With HSE06 on r2SCAN+rVV10 geometries, we obtain for h-BN-like Al0.67Sc0.33N with 16.7% B substitution on the cation sublattice, layers constrained to be planar (fully relaxed, single Al24Sc16B8N48 SQS) (remark: not checked against measurements) a relative energy with respect to the wurtzite phase of 193.7 meV per formula unit. With HSE06 on r2SCAN+rVV10 geometries, we obtain for layered hexagonal (held flat) AlN with Zn on 4.17% of the cation sites and Ta on 2.08% of the cation sites (stress-free, one quasi-random Al45Zn2TaN48 cell) (remark: not checked against measurements) a relative energy with respect to the wurtzite phase of 206.3 meV per formula unit. Calculations on h-BN-like ZnO with 25% Ca substitution on the cation sublattice, layers constrained to be planar (fully relaxed, single Zn36Ca12O48 SQS) with r2SCAN+rVV10 (remark: not checked against measurements) yield a relative energy with respect to the wurtzite phase of 70.9 meV per formula unit. Calculations on rock salt AlN with Mg on 4.17% of the cation sites and Zr on 4.17% of the cation sites (stress-free, one quasi-random Al44Mg2Zr2N48 cell) with r2SCAN+rVV10 (remark: this method missed its lab check) yield a relative energy with respect to the wurtzite phase of 272.5 meV per formula unit. Calculations on vacancy-compensated Y-doped Zn0.67Mg0.33O in the layered hexagonal phase, kept flat, with 4.17% Y and 2.08% vacancies per cation site (fully relaxed, single Zn29Mg16Y2O48 SQS) with r2SCAN+rVV10 (remark: not checked against measurements) yield a relative energy with respect to the wurtzite phase of 19.2 meV per formula unit. With LDA, we obtain for rocksalt-structured ZnO with substitutional Mg at a cation fraction of 25% (fully relaxed, single Zn36Mg12O48 SQS) (remark: the same calculation in r2SCAN+rVV10 missed its lab check) a relative energy with respect to the wurtzite phase of 92.7 meV per formula unit. With HSE06 on r2SCAN+rVV10 geometries, we obtain for rock salt ZnO with Cd on 4.17% of the cation sites (stress-free, one quasi-random Zn46Cd2O48 cell) (remark: the same calculation in r2SCAN+rVV10 missed its lab check) a relative energy with respect to the wurtzite phase of 261.9 meV per formula unit. With r2SCAN+rVV10, we obtain for layered hexagonal (held flat) GaN with Er on 25% of the cation sites (stress-free, one quasi-random Ga36Er12N48 cell) (remark: not checked against measurements) a relative energy with respect to the wurtzite phase of 309.4 meV per formula unit. With r2SCAN+rVV10, we obtain for sphalerite-type AlN with 2.08% Zn occupancy of the cation sites and 2.08% O occupancy of the anion sites (fully relaxed, single Al47ZnN47O SQS) (remark: not checked against measurements) a relative energy with respect to the wurtzite phase of 46.4 meV per formula unit. With LDA, we obtain for rock salt-type AlN:Mg,Ti (25% Mg, 25% Ti, relative to all cations) (fully relaxed, single Al24Mg12Ti12N48 SQS) (remark: the same calculation in r2SCAN+rVV10 missed its lab check) a relative energy with respect to the wurtzite phase of -83.7 meV per formula unit. With r2SCAN+rVV10, we obtain for Mg+Ti co-substituted Al0.67Sc0.33N in the zinc blende structure (cation site fractions: Mg 2.08%, Ti 2.08%) (fully relaxed, single Al30Sc16TiMgN48 SQS) (remark: not checked against measurements) a relative energy with respect to the wurtzite phase of 112.5 meV per formula unit. With LDA, we obtain for rock salt AlN with Zn on 33.3% of the cation sites and V on 16.7% of the cation sites (stress-free, one quasi-random Al24Zn16V8N48 cell) (remark: the same calculation in r2SCAN+rVV10 missed its lab check) a relative energy with respect to the wurtzite phase of 259.4 meV per formula unit.